Calculated properties

## c-boron nitride, F_N, neutral
r2SCAN meta-GGA results
remark: rough, as a distortion around the defect is nearly unstable
stretching force constant between F and B (the nearest B): -0.2 eV/Å²
stretching force constant between F and B (the 2nd to 4th nearest B): -1.9 eV/Å²